Computed values

HSE06-D3(BJ)//r²SCAN+rVV10 run on amorphous SiO2 film surface with an areal OH density of 4.1/nm², reaction Mo(cht)(CO)3 → Mo(cht)(CO)2* + CO (Mo(cht)(CO)3 = tricarbonyl(cycloheptatriene)molybdenum) at a full inhibitor layer of butylphosphonic acid (bound by BuPO3H2 + OH* → PC4H10O3* + H2O; 3.4 per nm²), less one molecule per cell,, supercell area of 1.45 nm² (remark: not checked against measurements; a spectator ligand has slipped on or left its metal; from a constrained structure, not a true saddle; one patch of a glass that a learned potential made; the slab has a lower form) finished: saddle-point energy relative to the isolated reactants = 1.27 eV, activation energy from the adsorbed state = 1.99 eV, shift of the transition-state energy by the inhibitor, inhibited less uninhibited surface, each at its best site = 0.71 eV
rev-vdW-DF2//r²SCAN+rVV10 run on bare W(110), reaction Si2Cl6 → Si2Cl6* (between the inhibitors) at a full inhibitor layer of (dimethylamino)trimethylsilane (bound by SiMe3(NMe2) → SiC5H14N* + ½ H2; 2.0 per nm²), 1.48 nm² cell (remark: not checked against measurements; the inhibitors move aside, over an unknown barrier; the top may be a constrained point on the way into the layer) finished: saddle-point energy relative to the isolated reactants = 0.84 eV, activation energy from the adsorbed state = 1.27 eV
ωB97M-V//r²SCAN+rVV10 run on amorphous Al2O3 with 7.2 OH per nm², reaction O-H* + Mo(MeCp)(CO)2(NO) → O-Mo(CO)2(NO)* + MeCpH (Mo(MeCp)(CO)2(NO) = dicarbonyl(methylcyclopentadienyl)(nitrosyl)molybdenum) at a full inhibitor layer of (dimethylamino)trimethylsilane (bound by SiMe3(NMe2) + H* → SiC3H9* + C2H7N; 2.7 per nm²), 1.11 nm² cell (remark: not checked against measurements; from a constrained structure, not a true saddle; one patch of a glass that a learned potential made; the slab has a lower form) finished: saddle-point energy relative to the isolated reactants = 1.73 eV, activation energy from the adsorbed state = 2.59 eV, shift of the transition-state energy by the inhibitor, inhibited less uninhibited surface, each at its best site = 1.12 eV
r²SCAN+rVV10 run on amorphous HfO2 film surface with an areal OH density of 6.7/nm², reaction O-[C3H9Si]* + Hf(NMe2)4 → O-Hf(NMe2)3* + [C3H9Si]NMe2 (Hf(NMe2)4 = tetrakis(dimethylamido)hafnium) at a full inhibitor layer of chlorotrimethylsilane (bound by SiMe3Cl + H* → SiC3H9* + HCl; 2.5 per nm²), less one molecule per cell,, supercell area of 1.19 nm² (remark: not checked against measurements; from a constrained structure, not a true saddle; one patch of a glass that a learned potential made; other bonds change too) finished: saddle-point energy relative to the isolated reactants = -0.21 eV, activation energy from the adsorbed state = 0.86 eV